* cubic AlFeSr2O6 (Fm-3m): r2SCAN+U permittivity at 633 nm (ε1) 3.7, permittivity at 633 nm (ε2) 11
* cubic InAg4Ba (F-43m): r2SCAN permittivity at 633 nm (ε1) -9.9, permittivity at 633 nm (ε2) 26